Calculated properties

crystal, space group, method, remark, formation energy [eV per atom]
RuIr3O8, R-3, SCAN, doubtful: it includes the strain energy of another functional's geometry, -0.9
intermetallic AuBi3, Fm-3m, PBEsol, -, 0.2